DFT results

Task: estimate the r2SCAN result for YIr3Al2 (P6/mmm).
Answer: wavelength (dip in reflectance) 650 nm and reflectance (dip in reflectance) 56 %

Q: What does r2SCAN+rVV10 give for CsHgScTe3 (Cmcm)?
A: The formation energy is -1.05 eV per atom.

Q: What does r2SCAN give for BiCo₂InNb₂ (I4̄2d)?
A: The elastic constant (C11) is 292 GPa, the elastic constant (C12) is 89.9 GPa, the elastic constant (C13) is 89.3 GPa, the elastic constant (C33) is 287 GPa, the elastic constant (C44) is 56.5 GPa and the elastic constant (C66) is 57.6 GPa.

Q: What does r2SCAN+U give for NiTi2(PO4)3 (R-3c)?
A: The bulk modulus is 146 GPa.

Task: estimate the r2SCAN result for MoTa₂W₄ (R3̄m).
Answer: field gradient Vzz (Mo) -1.51 ×10²¹ V/m², field gradient's asymmetry (Mo) 0.00, quadrupole coupling size (Mo) 0.803 MHz and highest NQR line (Mo) 0.241 MHz

Task: estimate the r2SCAN+U+rVV10 result for C₂H₁₄CuF₈N₂O₄V₂ (P1̄).
Answer: bulk modulus 40 GPa

Q: What does r2SCAN give for antiperovskite AgFe₃N?
A: The interband ε2 (3 eV) is 16 and the interband ε2 (5 eV) is 9.4.

Task: estimate the r2SCAN result for CrMn₂Zn (P4/mmm).
Answer: states at the Fermi level per eV per atom of its element (Cr 3d) 0.73, states at the Fermi level per eV per atom of its element (Mn 3d) 0.37 and states at the Fermi level per eV per atom of its element (Zn 3d) 0.011

Task: estimate the r2SCAN result for tetragonal arsenic(V) oxide.
Answer: distance to the next valence band 0.00 eV

Task: estimate the r2SCAN result for Mg₂Sn₃Y (Cmmm) (remark: metallic, and in good metals electrons carry most of the heat).
Answer: bulk over shear modulus 3.05, longitudinal sound speed 3.82 km/s, transverse sound speed 1.83 km/s, mean sound speed 2.05 km/s, Debye temperature 211 K and minimum lattice thermal conductivity 0.50 W/(m K)

Q: What does r2SCAN give for C₃MgS₆Ta₆ (C2/m)?
A: The bulk modulus is 107 GPa.

Task: estimate the r2SCAN result for Ba₂CuSn₃ (Fmmm).
Answer: bulk modulus 42 GPa

Task: estimate the r2SCAN result for Ga₂ScTi (P4/mmm).
Answer: elastic constant (C11) 147 GPa, elastic constant (C12) 75.4 GPa, elastic constant (C13) 77.1 GPa, elastic constant (C33) 164 GPa, elastic constant (C44) 93.9 GPa and elastic constant (C66) 61.5 GPa

Q: What does r2SCAN+rVV10 give for KCuBr2F (P21/m)?
A: The magnetic moment is 0.00 μB per atom.

Task: estimate the r2SCAN result for CrTa₄W₃ (P4/mmm).
Answer: sizes of spin moments (with spin-orbit coupling, Cr) 1.06 μB and net spin moment (with spin-orbit coupling) 0.71 μB per formula unit

Q: What does r2SCAN give for antiperovskite CSnY₃?
A: The states at the Fermi level is 0.44 per eV per atom.

Q: What does r2SCAN give for Ca₂Mg₃Pt₂ (C2/m) (remark: metallic, and in good metals electrons carry most of the heat)?
A: The bulk over shear modulus is 2.10, the longitudinal sound speed is 4.07 km/s, the transverse sound speed is 2.19 km/s, the mean sound speed is 2.45 km/s, the Debye temperature is 259 K and the minimum lattice thermal conductivity is 0.59 W/(m K).

Q: What does r2SCAN give for IrTa (P4/mmm)?
A: The nearest neighbours (Ta–Ir) is 2.80 Å.

Task: estimate the r2SCAN result for Nb₆PdTa (Pm3̄).
Answer: mean Bader charge (Ta) -0.49 e, mean Bader charge (Nb) 0.35 e and mean Bader charge (Pd) -1.64 e

Q: What does r2SCAN+rVV10 give for Y8BTe3Se3 (R-3m)?
A: The permittivity at 633 nm (ε1) is -0.35 and the permittivity at 633 nm (ε2) is 7.6.

Task: estimate the r2SCAN result for Mg₄N₂S (Cmcm).
Answer: mean Bader basin volume (Mg) 5.4 Å³, mean Bader basin volume (N) 21.1 Å³ and mean Bader basin volume (S) 28.9 Å³

Q: What does HSE06 give for CaO₂Zn (Pnma)?
A: The theoretical least direct gap is 3.80 eV and the theoretical band gap with spin-orbit coupling is 3.76 eV.

Task: estimate the r2SCAN result for EuCu5 (P6/mmm).
Answer: reflectance (450 nm) 55 %, reflectance (550 nm) 60 %, reflectance (633 nm) 65 % and reflectance (650 nm) 67 %

Q: What does r2SCAN give for IrLi₄O₆Pt (C2)?
A: The magnetic moment is 0.00 μB per atom.